Ga2S3 monolayer (α-In2Se3 prototype), in a form with both metals fourfold, on its own relaxed lattice by DFT (PBEsol) (remark: not checked against measurements) => total energy minus that of the polar structure 112.49 meV per 5-atom cell
single quintuple layer of Al2S2Se in the α-In2Se3 type with S-Al-S-Al-Se atomic sheets from the bottom, ref. polar phase with the 4-coordinated metal on the bottom, reversed-polarization state, fully relaxed lattice by r²SCAN+rVV10 (remark: not checked against measurements) => total energy minus that of the polar structure 58.60 meV per 5-atom cell